Calculations on triclinic Mn2Fe3Sn(PO4)6 (P1) with r2SCAN+U yield a mean atomic volume of 12.3 Å^3/atom.
Calculations on rhombohedral K3Sc3UTe8 (R-3m) with r2SCAN+rVV10 yield a mean atomic volume of 34.3 Å^3/atom.
With r2SCAN, we obtain for Ba2DyCu4O8 (Cmmm) a mean atomic volume of 13.4 Å^3/atom.
With r2SCAN, we obtain for tetragonal Au3Ge (I4/mmm) a mean atomic volume of 17.7 Å^3/atom.
With r2SCAN, we obtain for Sc3MgZr2 (P4/mmm) a mean atomic volume of 23.8 Å^3/atom.
With r2SCAN, we obtain for triclinic Rh7Ir4Pt (P-1) a mean atomic volume of 14.0 Å^3/atom.
Calculations on rhombohedral Cs4Pr3DyS8 (R-3m) with r2SCAN+rVV10 yield a mean atomic volume of 30.7 Å^3/atom.
With r2SCAN, we obtain for orthorhombic Nb5Ru6Zn (Cmmm) a mean atomic volume of 15.3 Å^3/atom.
Calculations on Ba2Mg3Ga (R-3m) with r2SCAN yield a mean atomic volume of 31.1 Å^3/atom.
With r2SCAN, we obtain for tetragonal CaYAuZn (P4mm) a mean atomic volume of 23.4 Å^3/atom.
Calculations on rhombohedral MgAgBi (R3m) with r2SCAN+rVV10 yield a mean atomic volume of 24.3 Å^3/atom.
With r2SCAN+rVV10, we obtain for Ag3NpBr6Cl2 (C2/m) a mean atomic volume of 27.6 Å^3/atom.